First-principles data

PbV2O6 [C2/m]; r²SCAN+rVV10; in-plane conduction-band effective mass 6.7 mₑ; electron effective mass mn* (density of states) 15 mₑ; conduction band effective density of states Nc at 300 K 1.5e+21 per cm³; energy difference between the first and second conduction bands 0.00 eV; hole effective mass 4.3 mₑ; hole mass mh along the layers 3.9 mₑ
Ba2CuAmO6 [I4/mmm]; HSE06; computed direct band gap 1.97 eV
Sr2O(SO4) [C2/m]; r²SCAN shifted to the HSE06 gap; refractive index in the long-wavelength limit 1.67; optical permittivity ε_opt 2.79; refractive index n (λ = 589 nm) 1.69; birefringence in the long-wavelength limit 0.032; birefringence (λ = 589 nm) 0.035; Abbe number 54
orthorhombic YPSe [Pnma]; r²SCAN; band gap pressure coefficient -27.9 meV/GPa; computed hydrostatic deformation potential of the gap (dE_g/dlnV) 2.09 eV; computed rate of change of the minimum vertical gap with the natural logarithm of volume 1.29 eV; bulk modulus 75.1 GPa
orthorhombic Au3PtLa4 [Pmm2]; r²SCAN; unscreened intraband plasma energy 4.17 eV; minimum unscreened plasma energy over polarizations 3.82 eV; energy of the lowest-lying plasmon 11.86 eV; plasmonic quality factor −ε1/ε2 at 633 nm 0.64; percentage of solar radiation absorbed by an opaque slab 40 %; T_vis of a 10 nm film 44 %
monoclinic C2H8Cl3CuN [C2/c]; r²SCAN+rVV10; E_above_hull 62 meV per atom; atomization energy per atom 3.60 eV/atom; crystallographic density Dx 2.07 g cm⁻³
tetragonal Al2Zr2Sc [P4/mbm]; r²SCAN; plasma frequency 3.42 eV; root mean square (RMS) electron velocity on the Fermi surface 2.91 ×10⁵ m/s; product of electrical resistivity ρ and carrier mean free path λ 14.0 ×10⁻¹⁶ Ω m²; ħω_p,min 2.20 eV; largest principal plasma frequency 5.04 eV; electrical resistivity times electron mean free path (ρ·λ) for transport along the best axis 7.50 ×10⁻¹⁶ Ω m²
monoclinic CoBaLiF6 [P2_1/c]; r²SCAN+U; magnetic moment per atom 0.00 μB/atom
orthorhombic CaNaRb2Cl5 [Cmcm]; r²SCAN+rVV10; Rb-site Vzz 2.85 ×10²¹ V/m²; asymmetry parameter η of the Rb EFG tensor 0.94; absolute value of eQV_zz/h at the rubidium nucleus 9.21 MHz; highest-frequency Rb NQR line 5.23 MHz; Na-site Vzz 0.39 ×10²¹ V/m²; asymmetry parameter η of the Na EFG tensor 0.13
BiNiB3O7 [Aem2]; r²SCAN+U; absolute value of eQV_zz/h at the nickel nucleus 20.0 MHz; highest-frequency Ni NQR line 10.0 MHz
rhombohedral In4AgSbSe8 [R3m]; r²SCAN+rVV10; bulk modulus 60 GPa
monoclinic Mo4Lu2O15 [P2_1/c]; r²SCAN+SOC; hole-band spin splitting 0.00 meV; linear-in-k valence-band spin-splitting parameter 0.00 eV Å; spin-splitting energy ΔE (CB) 0.00 meV; conduction-band spin-splitting coefficient α 0.00 eV Å